Computed values

crystal  case  functional  remark  initial-state Ga 1s binding-energy shift (relative to its element's mean in the defect-free film) [eV]  initial-state Ga 1s binding-energy shift (relative to the same atom without the defect) [eV]
amorphous InGaZnO₄ (a-InGaZnO₄)  Ga atom (bonded to 5 O; 3.52 Å from the defect) at interstitial H (charge -1; as a hydroxyl; nearest metals Zn at 2.6 Å, Zn at 2.7 Å, In at 2.7 Å, In at 2.9 Å and Zn at 3.4 Å)  DFT-r2SCAN  not checked against measurements; a learned potential made the glass; it may ionize in a larger cell; metals trap two of the electrons, and in HSE06 such forms are almost never as stable as charge +1; without the cell's charged background, about 0.2 eV higher per unit of positive charge; with the core hole its sign may differ  -0.38  0.16